Simulation summary

* La2PbS4 [I-42d], uniaxial strain ∥ [110]: +1.5%: PET-MAD-S 1.6+D3(BJ) (machine-learned potential) volume 24.2 Å³ per atom
* Sc7AlN8 [C2/m]: PBEsol volume 10.9 Å³ per atom
* VSnS4 [Cmmm]: AM05 volume 20.6 Å³ per atom
* PbGa2Te4 [I-4m2]: SevenNet-0 (machine-learned potential) volume 32.4 Å³ per atom